formula; system; theory; ⁹¹Zr nuclear quadrupole coupling constant (NQCC) [MHz]; local spin population from Voronoi analysis [electrons]
baddeleyite (ZrO₂); (C_O–Hf_Zr) defect complex, charge +3, spin 1/2, on the O site with 3 Zr at a mean 2.09 Å, about C1 symmetry, nucleus: Zr with 7 O at 2.09 to 2.23 Å, 2.92 Å from the atom with the most spin; DD-PBE0 on HSE06 geometries; 26.5; 0.009